Formula	Case	Method	Remark	⟨d<sub>M</sub>–OH⟩ for surface μ_2-OH [Å]	avg. OH Bader charge (at the surface, bound to 2 cations) [e]
free-standing (110) slab of tetragonal (P42/nmc) Hf<sub>0.5</sub>Zr<sub>0.5</sub>O<sub>2</sub> with 6 cation layers	Miller indices referred to a 3.6 × 3.6 × 5.2 Å cell, alternating Hf and Zr planes, 1 HF adsorbed per 26 Å² cell on each surface	r2SCAN+rVV10	not checked against measurements; it may have no barrier to the lower form; only metastable	2.21	-0.69